r2SCAN run on La-doped β-Ga2O3 (C2/m, 8.33% of Ga sites substituted, 3.2×10²¹ cm⁻³), periodic array of neutral dopants, site beside 6 O, at the undoped r2SCAN lattice, no spin-orbit coupling (remark: not checked against measurements) finished: energy shift upon doping of the lowest component of the split valence band maximum = -0.067 eV, share of the valence-band-edge spectral weight in the lowest split level = 68 %, doping-induced shift of the second-lowest sublevel of the split valence band edge = 0.024 eV, share of the valence-band-edge spectral weight in the second-lowest split level = 7 %
LAK on r²SCAN geometries run on Si (Fd-3m) with N on 1.85% of the Si sites (9.2×10²⁰ cm⁻³), periodic array of neutral dopants, at the undoped r2SCAN lattice, site symmetry 3m, no spin-orbit coupling (remark: not checked against measurements; another form is close in energy, and other methods may prefer it) finished: energy shift on doping of the lowest component of the split valence band maximum in the majority-spin channel = -0.058 eV, weight of the valence band maximum (VBM) state in its lowest split level, majority spin = 61 %, shift of the second-lowest majority-spin VBM-derived level upon doping = 0.057 eV, host VBM character of the second-lowest VBM-derived majority-spin level = 29 %
r2SCAN run on 3C-SiC (space group F-43m) doped with 3.0×10²¹ cm⁻³ In occupying 6.25% of the C sites, periodic array of neutral dopants, at the undoped r2SCAN lattice, no spin-orbit coupling (remark: not checked against measurements; the valence band edge is ill-defined) finished: energy shift upon doping of the lowest component of the split valence band maximum = -0.560 eV, share of the valence-band-edge spectral weight in the lowest split level = 67 %, doping-induced shift of the second-lowest sublevel of the split valence band edge = 1.904 eV, share of the valence-band-edge spectral weight in the second-lowest split level = 24 %
TASK on r²SCAN geometries run on GaN (space group P6_3mc) doped with 6.1×10²⁰ cm⁻³ of Si replacing 1.39% of the Ga atoms, periodic array of neutral dopants, at the undoped r2SCAN lattice, no spin-orbit coupling (remark: not checked against measurements) finished: energy shift upon doping of the lowest component of the split valence band maximum = -0.371 eV, share of the valence-band-edge spectral weight in the lowest split level = 9 %, doping-induced shift of the second-lowest sublevel of the split valence band edge = -0.003 eV, share of the valence-band-edge spectral weight in the second-lowest split level = 89 %
LAK on r²SCAN geometries run on ZnO (P63mc) at a doping level of 1.2×10²¹ cm⁻³ (2.78% substitution of Zn by Sb), periodic array of neutral dopants, at the undoped r2SCAN lattice, site symmetry 3m, no spin-orbit coupling (remark: not checked against measurements; another form is close in energy, and other methods may prefer it) finished: energy shift upon doping of the lowest component of the split valence band maximum = -0.466 eV, share of the valence-band-edge spectral weight in the lowest split level = 8 %, doping-induced shift of the second-lowest sublevel of the split valence band edge = 0.045 eV, share of the valence-band-edge spectral weight in the second-lowest split level = 79 %
HSE06 on r²SCAN geometries run on 4H-SiC:N (P63mc, [N] = 3.0×10²¹ cm⁻³, 6.25% of Si sites), periodic array of neutral dopants, site beside 4 C (quasi-cubic), at the undoped r2SCAN lattice, site symmetry m, no spin-orbit coupling (remark: not checked against measurements; another form is close in energy, and other methods may prefer it; the valence band edge is ill-defined) finished: doping-induced shift of the lowest level of the split valence band edge (minority spin) = -0.333 eV, minority-spin spectral weight of the lowest level of the split valence band edge = 15 %, ΔE on doping, 2nd-lowest split VBM level (minority spin) = -0.154 eV, minority-spin spectral weight carried by the second-lowest level arising from the splitting of the valence band maximum (VBM) = 9 %, shift on doping of the third-lowest level into which the valence band edge splits (minority spin) = -0.004 eV, spectral weight of the third-lowest level into which the valence band edge splits (minority spin) = 46 %
r2SCAN run on ZnO (P63mc) with Sc on 6.25% of the Zn sites (2.6×10²¹ cm⁻³), periodic array of neutral dopants, at the undoped r2SCAN lattice, no spin-orbit coupling (remark: not checked against measurements) finished: energy shift upon doping of the lowest component of the split valence band maximum = -0.598 eV, share of the valence-band-edge spectral weight in the lowest split level = 9 %, doping-induced shift of the second-lowest sublevel of the split valence band edge = -0.016 eV, share of the valence-band-edge spectral weight in the second-lowest split level = 75 %
LAK on r²SCAN geometries run on InGaZnO4 (R3m) with Zr on 25% of the Zn sites (3.1×10²¹ cm⁻³), crystal with Ga and Zn in separate layers, periodic array of neutral dopants, at the undoped r2SCAN lattice, no spin-orbit coupling (remark: not checked against measurements; the valence band edge is ill-defined) finished: energy shift upon doping of the lowest component of the split valence band maximum = -2.403 eV, share of the valence-band-edge spectral weight in the lowest split level = 8 %, doping-induced shift of the second-lowest sublevel of the split valence band edge = -1.172 eV, share of the valence-band-edge spectral weight in the second-lowest split level = 18 %, shift on doping of the third-lowest level into which the valence band edge splits = -1.087 eV, spectral weight of the third-lowest level into which the valence band edge splits = 9 %
LAK on r²SCAN geometries run on 3C-SiC (space group F-43m) doped with 3.0×10²¹ cm⁻³ Te occupying 6.25% of the C sites, periodic array of neutral dopants, at the undoped r2SCAN lattice, no spin-orbit coupling (remark: not checked against measurements) finished: energy shift upon doping of the lowest component of the split valence band maximum = -0.949 eV, share of the valence-band-edge spectral weight in the lowest split level = 20 %, doping-induced shift of the second-lowest sublevel of the split valence band edge = 0.211 eV, share of the valence-band-edge spectral weight in the second-lowest split level = 76 %
LAK on r²SCAN geometries run on ZnO (P63mc) at a doping level of 2.6×10²¹ cm⁻³ (6.25% substitution of O by I), periodic array of neutral dopants, at the undoped r2SCAN lattice, no spin-orbit coupling (remark: not checked against measurements) finished: energy shift upon doping of the lowest component of the split valence band maximum = -0.164 eV, share of the valence-band-edge spectral weight in the lowest split level = 12 %, doping-induced shift of the second-lowest sublevel of the split valence band edge = 0.107 eV, share of the valence-band-edge spectral weight in the second-lowest split level = 64 %
LAK on r²SCAN geometries run on 4H-SiC:In (P63mc, [In] = 1.0×10²¹ cm⁻³, 2.08% of Si sites), periodic array of neutral dopants, site beside 4 C (hexagonal), at the undoped r2SCAN lattice, site symmetry 3m, no spin-orbit coupling (remark: not checked against measurements; another form is close in energy, and other methods may prefer it) finished: doping-induced shift of the lowest level of the split valence band edge (minority spin) = -0.330 eV, minority-spin spectral weight of the lowest level of the split valence band edge = 24 %, ΔE on doping, 2nd-lowest split VBM level (minority spin) = 0.153 eV, minority-spin spectral weight carried by the second-lowest level arising from the splitting of the valence band maximum (VBM) = 72 %
HSE06 on r²SCAN geometries run on 3C-SiC (F-43m) with B on 3.12% of the C sites (1.5×10²¹ cm⁻³), periodic array of neutral dopants, at the undoped r2SCAN lattice, no spin-orbit coupling (remark: not checked against measurements; its carriers are neither clearly free nor bound; the valence band edge is ill-defined) finished: doping-induced shift of the lowest level of the split valence band edge (minority spin) = -0.433 eV, minority-spin spectral weight of the lowest level of the split valence band edge = 32 %, ΔE on doping, 2nd-lowest split VBM level (minority spin) = 0.471 eV, minority-spin spectral weight carried by the second-lowest level arising from the splitting of the valence band maximum (VBM) = 67 %
LAK on r²SCAN geometries run on Si:Ga (Fd-3m, [Ga] = 9.2×10²⁰ cm⁻³, 1.85% of Si sites), periodic array of neutral dopants, at the undoped r2SCAN lattice, no spin-orbit coupling (remark: not checked against measurements) finished: energy shift upon doping of the lowest component of the split valence band maximum = -0.586 eV, share of the valence-band-edge spectral weight in the lowest split level = 11 %, doping-induced shift of the second-lowest sublevel of the split valence band edge = 0.184 eV, share of the valence-band-edge spectral weight in the second-lowest split level = 88 %
r2SCAN run on 3C-SiC (space group F-43m) doped with 3.0×10²¹ cm⁻³ In occupying 6.25% of the Si sites, periodic array of neutral dopants, at the undoped r2SCAN lattice, no spin-orbit coupling (remark: not checked against measurements) finished: energy shift upon doping of the lowest component of the split valence band maximum = -0.625 eV, share of the valence-band-edge spectral weight in the lowest split level = 25 %, doping-induced shift of the second-lowest sublevel of the split valence band edge = 0.250 eV, share of the valence-band-edge spectral weight in the second-lowest split level = 68 %
TASK on r²SCAN geometries run on ZnO (P63mc) at a doping level of 2.6×10²¹ cm⁻³ (6.25% substitution of Zn by La), periodic array of neutral dopants, at the undoped r2SCAN lattice, no spin-orbit coupling (remark: not checked against measurements) finished: energy shift upon doping of the lowest component of the split valence band maximum = -0.587 eV, share of the valence-band-edge spectral weight in the lowest split level = 9 %, doping-induced shift of the second-lowest sublevel of the split valence band edge = 0.055 eV, share of the valence-band-edge spectral weight in the second-lowest split level = 73 %
LAK on r²SCAN geometries run on InP (F-43m) with Ge on 3.7% of the P sites (7.3×10²⁰ cm⁻³), periodic array of neutral dopants, at the undoped r2SCAN+rVV10 lattice, no spin-orbit coupling (remark: not checked against measurements; its carriers are neither clearly free nor bound; the valence band edge is ill-defined) finished: doping-induced shift of the lowest level of the split valence band edge (minority spin) = -0.297 eV, minority-spin spectral weight of the lowest level of the split valence band edge = 31 %, ΔE on doping, 2nd-lowest split VBM level (minority spin) = 0.281 eV, minority-spin spectral weight carried by the second-lowest level arising from the splitting of the valence band maximum (VBM) = 68 %
LAK on r²SCAN geometries run on Si-doped β-Ga2O3 (C2/m, 4.17% of Ga sites substituted, 1.6×10²¹ cm⁻³), periodic array of neutral dopants, site beside 4 O, at the undoped r2SCAN lattice, site symmetry m, no spin-orbit coupling (remark: not checked against measurements) finished: energy shift upon doping of the lowest component of the split valence band maximum = -0.228 eV, share of the valence-band-edge spectral weight in the lowest split level = 8 %, doping-induced shift of the second-lowest sublevel of the split valence band edge = -0.055 eV, share of the valence-band-edge spectral weight in the second-lowest split level = 36 %, shift on doping of the third-lowest level into which the valence band edge splits = -0.005 eV, spectral weight of the third-lowest level into which the valence band edge splits = 49 %
TASK on r²SCAN geometries run on F-43m InAs containing 6.6×10²⁰ cm⁻³ of Si_As defects (3.7% of As sites), periodic array of neutral dopants, at the undoped r2SCAN+rVV10 lattice, no spin-orbit coupling (remark: not checked against measurements) finished: energy shift upon doping of the lowest component of the split valence band maximum = -0.515 eV, share of the valence-band-edge spectral weight in the lowest split level = 7 %, doping-induced shift of the second-lowest sublevel of the split valence band edge = 0.127 eV, share of the valence-band-edge spectral weight in the second-lowest split level = 92 %
r2SCAN run on F-43m InP containing 7.3×10²⁰ cm⁻³ of Si_P defects (3.7% of P sites), periodic array of neutral dopants, at the undoped r2SCAN+rVV10 lattice, no spin-orbit coupling (remark: not checked against measurements) finished: energy shift upon doping of the lowest component of the split valence band maximum = -0.379 eV, share of the valence-band-edge spectral weight in the lowest split level = 18 %, doping-induced shift of the second-lowest sublevel of the split valence band edge = 0.195 eV, share of the valence-band-edge spectral weight in the second-lowest split level = 81 %
r²SCAN on r²SCAN+rVV10 geometries run on Se-site-doped 2H-WSe2 (P63/mmc) with an atomic ratio N/(Se + N) of 1.56% (5.0×10²⁰ cm⁻³), bulk layered crystal, periodic array of neutral dopants, at the undoped r2SCAN+rVV10 lattice, no spin-orbit coupling (remark: not checked against measurements; its carriers are neither clearly free nor bound; the valence band edge is ill-defined) finished: doping-induced shift of the lowest level of the split valence band edge (minority spin) = -0.451 eV, minority-spin spectral weight of the lowest level of the split valence band edge = 25 %, ΔE on doping, 2nd-lowest split VBM level (minority spin) = 0.223 eV, minority-spin spectral weight carried by the second-lowest level arising from the splitting of the valence band maximum (VBM) = 72 %
r²SCAN on r²SCAN+rVV10 geometries run on 2H-WS2 (P63/mmc) with N on 2.08% of the S sites (7.7×10²⁰ cm⁻³), bulk layered crystal, periodic array of neutral dopants, at the undoped r2SCAN+rVV10 lattice, no spin-orbit coupling (remark: not checked against measurements) finished: energy shift upon doping of the lowest component of the split valence band maximum = -0.700 eV, share of the valence-band-edge spectral weight in the lowest split level = 14 %, doping-induced shift of the second-lowest sublevel of the split valence band edge = 0.169 eV, share of the valence-band-edge spectral weight in the second-lowest split level = 82 %
LAK on r²SCAN geometries run on 3C-SiC (space group F-43m) doped with 1.5×10²¹ cm⁻³ Bi occupying 3.12% of the C sites, periodic array of neutral dopants, at the undoped r2SCAN lattice, no spin-orbit coupling (remark: not checked against measurements; the valence band edge is ill-defined) finished: energy shift upon doping of the lowest component of the split valence band maximum = -0.406 eV, share of the valence-band-edge spectral weight in the lowest split level = 58 %, doping-induced shift of the second-lowest sublevel of the split valence band edge = 0.669 eV, share of the valence-band-edge spectral weight in the second-lowest split level = 38 %
LAK on r²SCAN geometries run on cubic SiC (3C, F-43m) doped with 7.6×10²⁰ cm⁻³ Sb (1.56% of the C sites), periodic array of neutral dopants, at the undoped r2SCAN lattice, no spin-orbit coupling (remark: not checked against measurements; the valence band edge is ill-defined) finished: energy shift upon doping of the lowest component of the split valence band maximum = -0.184 eV, share of the valence-band-edge spectral weight in the lowest split level = 59 %, doping-induced shift of the second-lowest sublevel of the split valence band edge = 0.371 eV, share of the valence-band-edge spectral weight in the second-lowest split level = 37 %
HSE06 on r²SCAN geometries run on GaN (P63mc) with Te on 2.78% of the N sites (1.2×10²¹ cm⁻³), periodic array of neutral dopants, at the undoped r2SCAN lattice, no spin-orbit coupling (remark: not checked against measurements; the valence band edge is ill-defined) finished: energy shift upon doping of the lowest component of the split valence band maximum = -0.237 eV, share of the valence-band-edge spectral weight in the lowest split level = 51 %, doping-induced shift of the second-lowest sublevel of the split valence band edge = 0.358 eV, share of the valence-band-edge spectral weight in the second-lowest split level = 43 %
LAK on r²SCAN geometries run on 4H-SiC (P63mc) with B on 2.08% of the C sites (1.0×10²¹ cm⁻³), periodic array of neutral dopants, site beside 4 Si (quasi-cubic), at the undoped r2SCAN lattice, site symmetry 3m, no spin-orbit coupling (remark: not checked against measurements; another form is close in energy, and other methods may prefer it) finished: doping-induced shift of the lowest level of the split valence band edge (minority spin) = -0.346 eV, minority-spin spectral weight of the lowest level of the split valence band edge = 23 %, ΔE on doping, 2nd-lowest split VBM level (minority spin) = 0.237 eV, minority-spin spectral weight carried by the second-lowest level arising from the splitting of the valence band maximum (VBM) = 74 %
TASK on r²SCAN geometries run on 3C-SiC (space group F-43m) doped with 1.8×10²¹ cm⁻³ Ga occupying 3.7% of the C sites, periodic array of neutral dopants, at the undoped r2SCAN lattice, no spin-orbit coupling (remark: not checked against measurements; the valence band edge is ill-defined) finished: energy shift on doping of the lowest component of the split valence band maximum in the majority-spin channel = -0.263 eV, weight of the valence band maximum (VBM) state in its lowest split level, majority spin = 74 %, shift of the second-lowest majority-spin VBM-derived level upon doping = 1.517 eV, host VBM character of the second-lowest VBM-derived majority-spin level = 21 %
TASK on r²SCAN geometries run on ZnO (P63mc) at a doping level of 2.6×10²¹ cm⁻³ (6.25% substitution of Zn by Sn), periodic array of neutral dopants, at the undoped r2SCAN lattice, no spin-orbit coupling (remark: not checked against measurements) finished: energy shift upon doping of the lowest component of the split valence band maximum = -0.506 eV, share of the valence-band-edge spectral weight in the lowest split level = 7 %, doping-induced shift of the second-lowest sublevel of the split valence band edge = 0.082 eV, share of the valence-band-edge spectral weight in the second-lowest split level = 74 %
TASK on r²SCAN+rVV10 geometries run on substitutionally doped 2H-MoS2 (P63/mmc, V on Mo, site fraction 12.5%, N_V = 2.3×10²¹ cm⁻³), bulk layered crystal, periodic array of neutral dopants, at the undoped r2SCAN+rVV10 lattice, no spin-orbit coupling (remark: not checked against measurements) finished: energy shift upon doping of the lowest component of the split valence band maximum = -0.755 eV, share of the valence-band-edge spectral weight in the lowest split level = 10 %, doping-induced shift of the second-lowest sublevel of the split valence band edge = 0.272 eV, share of the valence-band-edge spectral weight in the second-lowest split level = 90 %
HSE06 on r²SCAN geometries run on Ge-doped 4H-SiC (P6₃mc, 1.56% of C sites substituted, 7.6×10²⁰ cm⁻³), periodic array of neutral dopants, site beside 4 Si (quasi-cubic), at the undoped r2SCAN lattice, site symmetry 3m, no spin-orbit coupling (remark: not checked against measurements; another form is close in energy, and other methods may prefer it; the valence band edge is ill-defined) finished: energy shift upon doping of the lowest component of the split valence band maximum = -0.179 eV, share of the valence-band-edge spectral weight in the lowest split level = 63 %, doping-induced shift of the second-lowest sublevel of the split valence band edge = 0.447 eV, share of the valence-band-edge spectral weight in the second-lowest split level = 34 %
TASK on r²SCAN geometries run on cubic In2O3 (Ia-3) doped with 1.9×10²¹ cm⁻³ Hf (6.25% of the In sites), periodic array of neutral dopants, site beside 6 O, at the undoped r2SCAN lattice, site symmetry 2, no spin-orbit coupling (remark: not checked against measurements; another form is close in energy, and other methods may prefer it) finished: energy shift upon doping of the lowest component of the split valence band maximum = -0.157 eV, share of the valence-band-edge spectral weight in the lowest split level = 36 %, doping-induced shift of the second-lowest sublevel of the split valence band edge = -0.070 eV, share of the valence-band-edge spectral weight in the second-lowest split level = 53 %